Computed values

Q: What does r2SCAN+U give for Zn3MnF8 [Cm]?
A: The G-modulus is 15.7 GPa, the tensile modulus is 43.8 GPa, the Poisson's ratio σ is 0.40, the theoretical density is 4.03 g/cm^3, the bulk modulus (K) is 62.5 GPa and the A^U is 2.7.